DFT results

compound; space group; system; method; result
Ge7Si; Pmm2; -1.5% biaxial strain in the (100) plane; GFN1-xTB (tight binding); lowest optical phonon at the zone centre (negative if imaginary) 57.38 cm⁻¹
Pd₂BaCSe; P4mm; ε_biax = -1% in the (100) plane; DFT-LDA; density of states within about 0.2 eV of the Fermi level 0.349 states/eV per atom